First-principles data

Zr2TaTe6 in C2/m, No. 12 by vdW-DF3-opt1 (remark: doubtful: it includes the strain energy of another functional's geometry) => E_f -0.7 eV/atom
Ti4AlGeC2 in P-6m2, No. 187 by LDA => E_f -0.9 eV/atom
ordered Si0.5Ge0.5O2 in I-4, No. 82 by SevenNet-l3i5 (machine-learned potential) => E_f -2.2 eV/atom
hexagonal-diamond Ge, (11-20) plane strained biaxially by +3% by r²SCAN => (11-20) out-of-plane strain -0.963 %
HgZn4S3Se2 in Imm2, No. 44, (100) plane strained biaxially by +1.2% by HSE06 => cell volume per atom 23 Å³ per atom
KFeF6 in R-3 by r²SCAN => cell volume per atom 13 Å³ per atom
Mg2Zn3S3Te2 in R3m by MACE-MPA-0 (machine-learned potential) => softest optical mode frequency at q = 0 (negative if unstable) 28.49 1/cm
Cs2PbZn2S4 in C2/m, No. 12 by GGA-PBEsol => cell volume per atom 27 Å³ per atom
CrNi6Ge in P4/mmm by GGA-PBEsol => ρ 9.171 g cm⁻³, average nearest-neighbor distance ⟨dNN⟩ 2.462 Å, unit-cell parameter a 3.506 Å, cell parameter along the c axis 7.024 Å, average distance from the Ge site to its 12 nearest neighbors 2.497 Å
Li2HgSnS2Te2 in C2, No. 5 by HSE06 => minimum first-shell coordination distance d_min of Li 2.425 Å, maximum distance from Li to its first-shell neighbors 2.780 Å
PbPtN in P4_2/mmc, No. 131 by HSE06 => computed bandgap energy 0.0 eV
Fe2IrZn in Cmmm, No. 65, FM configuration by LDA => total magnetic moment per atom 1.1 μB/atom
Mo5Ge3 in I4/mcm, No. 140, uniaxial [001] strain of -0.75% by r2SCAN+SOC => computed bandgap energy 0.0 eV [expt.: unstrained Mo5Ge3 (I4/mcm): band gap 0 eV (metallic, no gap)]
TiIrCoCu in F-43m, No. 216 by WC => total magnetic moment per atom 0.1 μB/atom
PbCu3Te2Se2 in Fmm2, No. 42 by GGA-PBEsol => electronic DOS in a window of about ±0.2 eV centered on the Fermi energy 0.504 states/eV per atom, Hill shear modulus 15.82 GPa, Young's modulus (Voigt–Reuss–Hill average) 43.63 GPa, polycrystalline Poisson's ratio ν (Hill average) 0.379, polycrystalline longitudinal sound velocity 3.475 km/s, shear sound speed (polycrystalline) 1.532 km/s
Ta2WN3 in P-6, No. 174 by TPSS => electronic DOS in a window of about ±0.2 eV centered on the Fermi energy 0.387 states/eV per atom
ordered Zr0.5Ti0.5Se2 in P2/m, No. 10, (001) plane strained biaxially by -2% by r2SCAN+D3(BJ) => computed bandgap energy 0.0 eV
CCl3F3Si in C2/m, No. 12 by HSE06+D3 => computed minimum direct band gap 7.924 eV, harmonic average of the effective mass of holes over crystal directions 2.919 m_0
La3CoO in Pm-3m, No. 221 by HSE06 => electronic DOS in a window of about ±0.2 eV centered on the Fermi energy 0.673 states/eV per atom, spin polarization P close to the Fermi level -10.83 %, largest single-site spin moment (m_max) 2.069 μB
LiNaBi2S4 in P2/m, No. 10 by GGA-PBEsol => E_f -0.8 eV/atom
Ca3ZnO in Pm-3m, No. 221, (110) plane strained biaxially by -2% by LDA => electronic DOS in a window of about ±0.2 eV centered on the Fermi energy 0.778 states/eV per atom, total energy per atom referenced to zero strain 6.169 meV/atom, mean biaxial stress (tension positive) -2.402 GPa
MnPdPtNi in Pmmm, No. 47 by GGA-PBEsol => cell volume per atom 13 Å³ per atom
Cd4Hg2SeSTe4 in C222, No. 21, (001) plane strained biaxially by -0.5% by PET-OMat-S+D3(BJ) (machine-learned potential) => total energy per atom referenced to zero strain 0.184 meV/atom, mean biaxial stress (tension positive) -0.184 GPa
C11H15CuCl2N2O2 in P1, at 1 GPa by PET-MAD-S 1.6+D3(BJ) (machine-learned potential) => softest optical mode frequency at q = 0 (negative if unstable) 62.35 1/cm